Q: What does DFT-HSE06 give for Ti on Hf's site near the interface of monoclinic HfO2(001) on amorphous SiO2 (0.8 Å into the monoclinic HfO2 from interface 2, at a site bonded to 7 O) (remark: one site in one model; this method missed its lab check)?
A: The (0/-1) charge transition level above the VBM of monoclinic HfO₂ is 4.55 eV, the depth of the (0/-1) transition level below the m-HfO₂ conduction-band edge is 1.13 eV, the thermodynamic transition level ε(0/-1) relative to the valence band maximum of amorphous SiO₂ is 5.16 eV and the thermodynamic transition level (0/-1), energy below the conduction band minimum of amorphous SiO₂ is 2.31 eV.